First-principles data

Calculations on the gas-phase ion-pair formation e⁻ + Al(vinyl) → Al⁺ + C2H3⁻ + e⁻ with CCSD(T)//ωB97X-D3(BJ) (remark: not checked against measurements) yield a thermochemical threshold at 0 K of 8.72 eV.